Computed values

trigonal palladium difluoride in P3₁21; DFT-r2SCAN; number of electrons in occupied 4d states per Pd atom: 8.4; mean energy of the filled palladium 4d states measured from the valence band edge: -1.40 eV; number of electrons in occupied 2p states per F atom: 5.5; mean energy of the filled fluorine 2p states measured from the valence band edge: -4.87 eV
monoclinic ErP₂Se₆Tl in P2₁; r2SCAN+rVV10; number of electrons in occupied 6s states per Tl atom: 1.9; mean energy of the filled thallium 6s states measured from the valence band edge: -4.10 eV; number of electrons in occupied 6p states per Tl atom: 1.0; number of electrons in occupied 5d states per Er atom: 1.8; number of electrons in occupied 3p states per P atom: 3.0; number of electrons in occupied 4p states per Se atom: 4.4
K2S5 in P212121; r2SCAN+rVV10; number of electrons in occupied 3p states per K atom: 6.0; mean energy of the filled potassium 3p states measured from the valence band edge: -13.44 eV; number of electrons in occupied 3p states per S atom: 4.4; mean energy of the filled sulfur 3p states measured from the valence band edge: -3.17 eV
orthorhombic Al₂GaMg₅ in Cmcm; DFT-r2SCAN; number of electrons in occupied 4s states per Ga atom: 1.4; Ga 4s-band center vs. E_F (occupied states): -5.93 eV; number of electrons in occupied 4p states per Ga atom: 2.7; Ga 4p-band center vs. E_F (occupied states): -3.57 eV; number of electrons in occupied 3p states per Al atom: 2.8; Al 3p-band center vs. E_F (occupied states): -3.21 eV
tetragonal Ag₂BaSb₂ in P4/nmm; r2SCAN+rVV10; number of electrons in occupied 5p states per Ba atom: 6.0; Ba 5p-band center vs. E_F (occupied states): -13.74 eV; number of electrons in occupied 4d states per Ag atom: 9.8; Ag 4d-band center vs. E_F (occupied states): -4.91 eV; number of electrons in occupied 5s states per Sb atom: 1.8; Sb 5s-band center vs. E_F (occupied states): -9.26 eV
monoclinic C₃H₄Cl₂N₄O₄ in Cc; r2SCAN+rVV10; number of electrons in occupied 2p states per N atom: 2.6; mean energy of the filled nitrogen 2p states measured from the valence band edge: -5.85 eV; number of electrons in occupied 3p states per Cl atom: 4.9; mean energy of the filled chlorine 3p states measured from the valence band edge: -3.23 eV
orthorhombic FeSi₂Ti in Pbam; DFT-r2SCAN; number of electrons in occupied 3d states per Ti atom: 3.1; Ti 3d-band center vs. E_F (occupied states): -2.26 eV; number of electrons in occupied 3d states per Fe atom: 7.0; Fe 3d-band center vs. E_F (occupied states): -2.58 eV; number of electrons in occupied 3p states per Si atom: 2.9; Si 3p-band center vs. E_F (occupied states): -4.34 eV
orthorhombic PS₃Y₄ in Cmmm; DFT-r2SCAN; number of electrons in occupied 4d states per Y atom: 2.1; number of electrons in occupied 3p states per P atom: 3.9; P 3p-band center vs. E_F (occupied states): -3.63 eV; number of electrons in occupied 3p states per S atom: 4.7; S 3p-band center vs. E_F (occupied states): -5.43 eV
monoclinic CrLuO₆Sr₂ in C2/m; r2SCAN+U; number of electrons in occupied 2p states per O atom: 5.0; mean energy of the filled oxygen 2p states measured from the valence band edge: -2.49 eV
cubic O₈Te₃Zr in Ia-3; DFT-r2SCAN; number of electrons in occupied 4d states per Zr atom: 1.7; mean energy of the filled zirconium 4d states measured from the valence band edge: -3.32 eV; number of electrons in occupied 5s states per Te atom: 1.4; mean energy of the filled tellurium 5s states measured from the valence band edge: -7.78 eV; number of electrons in occupied 5p states per Te atom: 1.9; mean energy of the filled tellurium 5p states measured from the valence band edge: -3.86 eV
monoclinic HfPd₄Sb₄Zr₂ in Pm; DFT-r2SCAN; number of electrons in occupied 5s states per Sb atom: 1.5; Sb 5s-band center vs. E_F (occupied states): -10.31 eV; number of electrons in occupied 5p states per Sb atom: 3.6; Sb 5p-band center vs. E_F (occupied states): -3.72 eV
monoclinic NpSe₃SnTl in P2₁/m; r2SCAN+rVV10; number of electrons in occupied 5s states per Sn atom: 1.6; mean energy of the filled tin 5s states measured from the valence band edge: -6.88 eV; number of electrons in occupied 5p states per Sn atom: 2.0; number of electrons in occupied 4p states per Se atom: 4.5; mean energy of the filled selenium 4p states measured from the valence band edge: -3.09 eV
tetragonal Al₂CrCu in P4/mmm; DFT-r2SCAN; number of electrons in occupied 3d states per Cr atom: 5.2; Cr 3d-band center vs. E_F (occupied states): -2.38 eV; number of electrons in occupied 3d states per Cu atom: 9.7; Cu 3d-band center vs. E_F (occupied states): -4.31 eV; number of electrons in occupied 3p states per Al atom: 2.4; Al 3p-band center vs. E_F (occupied states): -4.22 eV
PrB4 in P4/mbm; DFT-r2SCAN; number of electrons in occupied 5d states per Pr atom: 2.0; Pr 5d-band center vs. E_F (occupied states): -3.77 eV; number of electrons in occupied 2p states per B atom: 2.4; B 2p-band center vs. E_F (occupied states): -4.84 eV
cubic Ni₃RhSe₄ in P-43m; DFT-r2SCAN; number of electrons in occupied 3d states per Ni atom: 8.7; Ni 3d-band center vs. E_F (occupied states): -2.15 eV; number of electrons in occupied 4d states per Rh atom: 8.1; Rh 4d-band center vs. E_F (occupied states): -3.61 eV; number of electrons in occupied 4p states per Se atom: 4.4; Se 4p-band center vs. E_F (occupied states): -4.29 eV
triclinic CaMn₂O₁₄P₄ in P1; r2SCAN+U; number of electrons in occupied 3d states per Mn atom: 4.9; mean energy of the filled manganese 3d states measured from the valence band edge: -3.47 eV; number of electrons in occupied 3p states per P atom: 1.1; mean energy of the filled phosphorus 3p states measured from the valence band edge: -5.55 eV; number of electrons in occupied 2p states per O atom: 5.0; mean energy of the filled oxygen 2p states measured from the valence band edge: -3.25 eV